Calculations on free holes in orpiment (arsenic trisulfide) (space group P2_1/c, No. 14) with HSE06 + SOC yield a Seebeck coefficient S at T = 900 K and doping concentration 1e+18 cm⁻³ of 721 μV/K, a Seebeck coefficient S at T = 900 K and doping concentration 1e+19 cm⁻³ of 522 μV/K, a Seebeck coefficient S at T = 900 K and doping concentration 1e+20 cm⁻³ of 326 μV/K and a Seebeck coefficient S at T = 900 K and doping concentration 1e+21 cm⁻³ of 145 μV/K.
With HSE06 + SOC, we obtain for free holes in monoclinic AgCdGaTe3 (space group Cm, No. 8) a Seebeck coefficient S at T = 900 K and doping concentration 1e+18 cm⁻³ of 264 μV/K, a Seebeck coefficient S at T = 900 K and doping concentration 1e+19 cm⁻³ of 392 μV/K, a Seebeck coefficient S at T = 900 K and doping concentration 1e+20 cm⁻³ of 215 μV/K and a Seebeck coefficient S at T = 900 K and doping concentration 1e+21 cm⁻³ of 73 μV/K.
Calculations on free holes in tetragonal CdMg6O8Zn (space group P4/mmm, No. 123) with HSE06 + SOC yield a Seebeck coefficient S at T = 900 K and doping concentration 1e+18 cm⁻³ of 605 μV/K, a Seebeck coefficient S at T = 900 K and doping concentration 1e+19 cm⁻³ of 407 μV/K, a Seebeck coefficient S at T = 900 K and doping concentration 1e+20 cm⁻³ of 209 μV/K and a Seebeck coefficient S at T = 900 K and doping concentration 1e+21 cm⁻³ of 40 μV/K.
With r²SCAN + SOC, we obtain for holes in Cs2KYF6 (space group Fm-3m) (remark: The holes are so heavy that they may hop rather than move in bands, which the calculation assumes) a Seebeck coefficient S at T = 900 K and doping concentration 1e+18 cm⁻³ of 949 μV/K, a Seebeck coefficient S at T = 900 K and doping concentration 1e+19 cm⁻³ of 750 μV/K, a Seebeck coefficient S at T = 900 K and doping concentration 1e+20 cm⁻³ of 552 μV/K and a Seebeck coefficient S at T = 900 K and doping concentration 1e+21 cm⁻³ of 354 μV/K.
With HSE06 + SOC, we obtain for free holes in tetragonal cesium strontium chloride (CsSrCl3) (space group P4/mbm, No. 127) a Seebeck coefficient S at T = 900 K and doping concentration 1e+18 cm⁻³ of 869 μV/K, a Seebeck coefficient S at T = 900 K and doping concentration 1e+19 cm⁻³ of 670 μV/K, a Seebeck coefficient S at T = 900 K and doping concentration 1e+20 cm⁻³ of 472 μV/K and a Seebeck coefficient S at T = 900 K and doping concentration 1e+21 cm⁻³ of 277 μV/K.
With HSE06 + SOC, we obtain for electrons in MgZnO2 (space group P3m1) a Seebeck coefficient S at T = 900 K and doping concentration 1e+18 cm⁻³ of -482 μV/K, a Seebeck coefficient S at T = 900 K and doping concentration 1e+19 cm⁻³ of -288 μV/K and a Seebeck coefficient S at T = 900 K and doping concentration 1e+20 cm⁻³ of -118 μV/K.
Calculations on free holes in monoclinic Al3GaN4 (space group Cm, No. 8) with HSE06 + SOC yield a Seebeck coefficient S at T = 900 K and doping concentration 1e+18 cm⁻³ of 784 μV/K, a Seebeck coefficient S at T = 900 K and doping concentration 1e+19 cm⁻³ of 586 μV/K, a Seebeck coefficient S at T = 900 K and doping concentration 1e+20 cm⁻³ of 391 μV/K and a Seebeck coefficient S at T = 900 K and doping concentration 1e+21 cm⁻³ of 213 μV/K.
Calculations on holes in AgMg2AlS4 (space group I-42m) with r²SCAN + SOC yield a Seebeck coefficient S at T = 900 K and doping concentration 1e+18 cm⁻³ of 816 μV/K, a Seebeck coefficient S at T = 900 K and doping concentration 1e+19 cm⁻³ of 618 μV/K, a Seebeck coefficient S at T = 900 K and doping concentration 1e+20 cm⁻³ of 420 μV/K and a Seebeck coefficient S at T = 900 K and doping concentration 1e+21 cm⁻³ of 222 μV/K.
With r²SCAN + SOC, we obtain for free holes in orthorhombic Al2Ba3P4 (space group Pnma, No. 62) a Seebeck coefficient S at T = 900 K and doping concentration 1e+18 cm⁻³ of 718 μV/K, a Seebeck coefficient S at T = 900 K and doping concentration 1e+19 cm⁻³ of 520 μV/K, a Seebeck coefficient S at T = 900 K and doping concentration 1e+20 cm⁻³ of 324 μV/K and a Seebeck coefficient S at T = 900 K and doping concentration 1e+21 cm⁻³ of 135 μV/K.
With HSE06 + SOC, we obtain for free holes in orthorhombic Mg2OS (space group Pmmn, No. 59) a Seebeck coefficient S at T = 900 K and doping concentration 1e+18 cm⁻³ of 707 μV/K, a Seebeck coefficient S at T = 900 K and doping concentration 1e+19 cm⁻³ of 509 μV/K, a Seebeck coefficient S at T = 900 K and doping concentration 1e+20 cm⁻³ of 310 μV/K and a Seebeck coefficient S at T = 900 K and doping concentration 1e+21 cm⁻³ of 116 μV/K.
Calculations on holes in CdBeSe2 (space group Pna21) with HSE06 + SOC yield a Seebeck coefficient S at T = 900 K and doping concentration 1e+18 cm⁻³ of 650 μV/K, a Seebeck coefficient S at T = 900 K and doping concentration 1e+19 cm⁻³ of 453 μV/K, a Seebeck coefficient S at T = 900 K and doping concentration 1e+20 cm⁻³ of 262 μV/K and a Seebeck coefficient S at T = 900 K and doping concentration 1e+21 cm⁻³ of 100 μV/K.
With HSE06 + SOC, we obtain for electrons in the conduction band of monoclinic Ag2Al2STe3 (space group C2, No. 5) a Seebeck coefficient S at T = 900 K and doping concentration 1e+18 cm⁻³ of -429 μV/K, a Seebeck coefficient S at T = 900 K and doping concentration 1e+19 cm⁻³ of -239 μV/K and a Seebeck coefficient S at T = 900 K and doping concentration 1e+20 cm⁻³ of -102 μV/K.
With HSE06 + SOC, we obtain for electrons in the conduction band of rhombohedral Cd4Se3Te (space group R3m, No. 160) a Seebeck coefficient S at T = 900 K and doping concentration 1e+18 cm⁻³ of -333 μV/K, a Seebeck coefficient S at T = 900 K and doping concentration 1e+19 cm⁻³ of -178 μV/K and a Seebeck coefficient S at T = 900 K and doping concentration 1e+20 cm⁻³ of -62 μV/K.
Calculations on free holes in monoclinic Ba2Bi2O2S3 (space group C2/m, No. 12) with r²SCAN + SOC yield a Seebeck coefficient S at T = 900 K and doping concentration 1e+18 cm⁻³ of 685 μV/K, a Seebeck coefficient S at T = 900 K and doping concentration 1e+19 cm⁻³ of 488 μV/K, a Seebeck coefficient S at T = 900 K and doping concentration 1e+20 cm⁻³ of 294 μV/K and a Seebeck coefficient S at T = 900 K and doping concentration 1e+21 cm⁻³ of 118 μV/K.
With r²SCAN + SOC, we obtain for holes in Cd2Os(CN)6 (space group P-31m) a Seebeck coefficient S at T = 900 K and doping concentration 1e+18 cm⁻³ of 726 μV/K, a Seebeck coefficient S at T = 900 K and doping concentration 1e+19 cm⁻³ of 528 μV/K, a Seebeck coefficient S at T = 900 K and doping concentration 1e+20 cm⁻³ of 332 μV/K and a Seebeck coefficient S at T = 900 K and doping concentration 1e+21 cm⁻³ of 152 μV/K.
With HSE06 + SOC, we obtain for holes in BaAu2Te2 (space group I41/amd) a Seebeck coefficient S at T = 900 K and doping concentration 1e+18 cm⁻³ of 646 μV/K, a Seebeck coefficient S at T = 900 K and doping concentration 1e+19 cm⁻³ of 448 μV/K, a Seebeck coefficient S at T = 900 K and doping concentration 1e+20 cm⁻³ of 256 μV/K and a Seebeck coefficient S at T = 900 K and doping concentration 1e+21 cm⁻³ of 89 μV/K.